uncovered (111) face of CoSi₂ with a terminal silicon–cobalt–silicon trilayer, surface Co atom (bonded to 7 Si, and to S of the adsorbate; 0.5 Å below the adsorbate-free surface's top heavy atom) beside intact adsorbed thiophene, adsorption density 0.91 nm⁻²
functional: r2SCAN+rVV10
d_min(Co–Si): 2.29 angstrom
maximum bond distance r_max(Co–Si): 2.38 angstrom
substrate–adsorbate bond distance d(Co–S): 2.23 angstrom